Simulation summary

Q: What does DFT (r2SCAN) give for a (001)-oriented Mg(NO3)3 surface (Cc, #9) (O-terminated, with O and O beneath)?
A: The work function is 7.95 eV.

Task: estimate the DFT (r2SCAN) result for the (101) surface of L10 CuAu (P4/mmm) (ending in CuAu over CuAu).
Answer: work function 4.97 eV